Calculated properties

amorphous SiO2 with 4.1 OH per nm², reaction OH* + APTES → C9H22NO3Si* + H2O (APTES = (3-aminopropyl)triethoxysilane), 1.45 nm² cell, gas at 10 Pa; transition-state theory on rev-vdW-DF2//r2SCAN+rVV10 (remark: this method missed its lab check on sticking probabilities; a lower path may exist; one patch of a glass that a learned potential made; the slab has a lower form; with estimated vibrations); log₁₀ of the net reaction rate per surface site (s⁻¹) at 150 °C, side reactions ignored -6.7; log₁₀ of the net reaction rate per surface site (s⁻¹) at 250 °C, side reactions ignored -5.2; log₁₀ of the net reaction rate per surface site (s⁻¹) at 350 °C, side reactions ignored -5.2; log₁₀ of the net reaction rate per surface site (s⁻¹) at 450 °C, side reactions ignored -5.1
bare Ru(0001), reaction Hf(NMe2)4 → C8H23HfN4* + H* (by C-H scission; Hf(NMe2)4 = tetrakis(dimethylamido)hafnium) at a full inhibitor layer of (dimethylamino)trimethylsilane (bound by SiMe3(NMe2) → SiC5H14N* + ½ H2; 1.9 per nm²), less one molecule per cell,, 1.57 nm² cell, gas at 10 Pa; transition-state theory on rev-vdW-DF2//r2SCAN+rVV10 (remark: not checked against measurements; an unconfirmed saddle; the inhibitors move aside, over an unknown barrier; with estimated vibrations); log₁₀ of the net reaction rate per surface site (s⁻¹) at 150 °C, side reactions ignored 4.1; log₁₀ of the net reaction rate per surface site (s⁻¹) at 250 °C, side reactions ignored 4.1; log₁₀ of the net reaction rate per surface site (s⁻¹) at 350 °C, side reactions ignored 4.0
bare W(110), reaction [C2H3O2]* + HfCp2Cl2 → Cl* + [C2H3O2]Hf(C5H5)2Cl* (HfCp2Cl2 = dichlorobis(cyclopentadienyl)hafnium) at a full inhibitor layer of acetic acid (bound by AcOH → C2H3O2* + ½ H2; 7.4 per nm²), less one molecule per cell,, 1.48 nm² cell, gas at 10 Pa; transition-state theory on r2SCAN+rVV10 (remark: not checked against measurements; a structure isn't fully relaxed; an upper limit; from a constrained structure, not a true saddle; the final products' energy is unknown; the true top may be higher; with estimated vibrations); log₁₀ of the net reaction rate per surface site (s⁻¹) at 150 °C, side reactions ignored -22.0; log₁₀ of the net reaction rate per surface site (s⁻¹) at 250 °C, side reactions ignored -18.1; log₁₀ of the net reaction rate per surface site (s⁻¹) at 350 °C, side reactions ignored -15.5
amorphous Si3N4 with 4.3 NH2 and 4.3 NH per nm², reaction N-H* + SiH3(nBu) → N-SiH2(nBu)* + H2 (SiH3(nBu) = butylsilane), 1.16 nm² cell, gas at 10 Pa; transition-state theory on ωB97M-V//r2SCAN+rVV10 (remark: r2SCAN+rVV10 missed its lab check on sticking probabilities; its edge-sharing tetrahedra may be unusually reactive; one patch of a glass that a learned potential made; the slab has a lower form); log₁₀ of the net reaction rate per surface site (s⁻¹) at 150 °C, side reactions ignored -12.2; log₁₀ of the net reaction rate per surface site (s⁻¹) at 250 °C, side reactions ignored -10.2; log₁₀ of the net reaction rate per surface site (s⁻¹) at 350 °C, side reactions ignored -8.8; log₁₀ of the net reaction rate per surface site (s⁻¹) at 450 °C, side reactions ignored -7.8
amorphous Al₂O₃ with 7.2 OH per 100 Å² of surface, reaction [C6H5N]H* + MoO2Cl2 → [C6H5N]MoO2Cl* + HCl at a full inhibitor layer of aniline (bound by aniline + OH* → C6H6N* + H2O; 4.5 per nm²), less one molecule per cell,, 1.11 nm² surface unit cell, gas-phase pressure of 10 Pa; transition-state theory on HSE06-D3(BJ)//r2SCAN+rVV10 (remark: not checked against measurements; one patch of a glass that a learned potential made; the slab has a lower form; with estimated vibrations); log₁₀ of the net reaction rate per surface site (s⁻¹) at 250 °C, side reactions ignored -1.3; log₁₀ of the net reaction rate per surface site (s⁻¹) at 400 °C, side reactions ignored -1.3; log₁₀ of the net reaction rate per surface site (s⁻¹) at 550 °C, side reactions ignored -1.3
amorphous HfO₂ with 6.7 OH per 100 Å² of surface, reaction O-[C3H9Si]* + Hf(NMe2)4 → O-Hf(NMe2)3* + [C3H9Si]NMe2 (Hf(NMe2)4 = tetrakis(dimethylamido)hafnium) at a full inhibitor layer of methoxytrimethylsilane (bound by SiMe3(OMe) + H* → SiC3H9* + CH4O; 2.5 per nm²), 1.19 nm² surface unit cell, gas-phase pressure of 10 Pa; transition-state theory on ωB97M-V//r2SCAN+rVV10 (remark: not checked against measurements; an unconfirmed saddle; one patch of a glass that a learned potential made; other bonds change too; with estimated vibrations); log₁₀ of the net reaction rate per surface site (s⁻¹) at 150 °C, side reactions ignored -17.6; log₁₀ of the net reaction rate per surface site (s⁻¹) at 250 °C, side reactions ignored -15.8; log₁₀ of the net reaction rate per surface site (s⁻¹) at 350 °C, side reactions ignored -14.5